Simulation summary

We ran HSE on aluminum replacing germanium (Al_{Ge}) in Ge1 Pt2 in #139 (1 in 8) and found that its energy of substitution is -1.3 eV. When Mo1 Nb2 O10 W1 in #115 is calculated with GGA-PBEsol, the DOS within ~0.4 eV of E_F is 0.291 states/eV per atom and the NbMoO₅–NbWO₅ mixing energy (P4/nmm endmembers as reference) is -1.550 meV/atom. We ran rev-vdW-DF2 on zinc replacing aluminum (Zn_{Al}) (next to 6 Al, 2 Cu and 4 W) in Al4 Cu1 Ru1 W2 in #25 (1 in 16) (remark: doubtful: the cells may differ in a second way, such as a distortion that only some of them made, so their differences needn't come from the stated change) and found that its DOS within ~0.4 eV of E_F is 0.526 states/eV per atom. When zirconium replacing scandium (Zr_{Sc}) (site 3 of 3) in Al2 In3 N8 Sc3 in #5 (1 in 6) is calculated with r²SCAN+D3(BJ), the computed maximum bandgap in the neighbourhood of the Fermi energy is 2.369 eV and the computed gap between the highest occupied and lowest unoccupied levels is 0.000 eV.